Formula	Space group	Functional	Calculated E_g [eV]
KAuBr3	C2/m	HSE06 hybrid DFT	1.25
LiAgF4	P21/c	r2SCAN meta-GGA	1.65